Task: estimate the HSE06+D3 result for GaSeI (C2/m) (fixed AlSeI cell).
Answer: average nearest-neighbor distance 2.474 angstrom and avg. NN distance at the Ga site (4 neighbors) 2.474 angstrom

Q: What does DFT (PBEsol) give for Lu₂LiO₃H (Immm) (fixed LiLa₂O₃H cell)?
A: The average nearest-neighbor distance is 2.071 angstrom and the avg. NN distance at the Lu site (9 neighbors) is 2.552 angstrom.